MoMn3AlAs4 (Pm) | r2SCAN+rVV10 (remark: the magnetic order is undecided) | magnetic moment 1.20 μB per atom
HfGeAs2 (P4/nmm) | r2SCAN+rVV10 | magnetic moment 0.00 μB per atom
Co6PtCu (Fm-3m) | r²SCAN | magnetic moment 1.47 μB per atom
KCr3Si2O9 (P6_3/mmc) | r²SCAN | volume 12.2 Å³ per atom